Computed values

Sc2O2Se [P63/mmc] / DFT (r2SCAN) / splitting of the top two valence bands: 0.00 eV
C6H6CuIN2O [P21/c] / r2SCAN+rVV10 / splitting of the top two valence bands: 0.00 eV
AgTiO(PO4) (silver titanyl phosphate) [C2/c] / DFT (r2SCAN) / splitting of the top two valence bands: 0.09 eV
Cs2RbKV2O7 [C2/m] / DFT (r2SCAN) / splitting of the top two valence bands: 0.00 eV
C5H14AsF3O2P2 [P-1] / r2SCAN+rVV10 / splitting of the top two valence bands: 0.00 eV
K3ErSi2O7 [P63/mcm] / DFT (r2SCAN) / splitting of the top two valence bands: 0.00 eV
MgCuAs [Pnma] / DFT (r2SCAN) / splitting of the top two valence bands: 0.03 eV
YMo2SbO9 [C2/c] / DFT (r2SCAN) / splitting of the top two valence bands: 0.00 eV